Formula  Case  Theory  Remark  Ni 2p3/2 core-level shift with respect to the substrate line [eV]  Initial-state contribution to the Ni 2p3/2 core-level shift relative to the substrate peak [eV]  Core-hole screening contribution to the Ni 2p3/2 BE shift relative to the substrate signal [eV]
bare NiSi(010), in the setting Pnma, whose b is the shortest axis  surface Ni atom (bonded to 4 Si, and to Cl of the adsorbate; 0.2 Å above the adsorbate-free surface's top heavy atom) beside intact adsorbed AlCl3, coverage 0.89 per nm²  r²SCAN ΔSCF on r²SCAN+rVV10 geometries  its lab check passed, but had no case like this; the thin slab distorts; the surface is metastable, as it has a lower form  -0.84  -0.83  -0.01